Calculated properties

initially clean (10-10) surface of GaN after 4.1 N per nm² have each been replaced by 3 Br, 0.99 nm² surface cell | r²SCAN+rVV10 (remark: a rebuilt layer, which a real surface needn't reach; from a provisional projection) | average ICOHP of the Br-Ga bonds for added Br coordinated to 1 Ga -6.50 eV | mean Br-Ga bond order (ICOBI) for added Br bonded to 1 Ga 0.95